{"compound": "OSSr2", "space_group": "R-3m", "method": "PBEsol", "orientationally averaged effective hole mass (harmonic average) [m_0]": 0.603}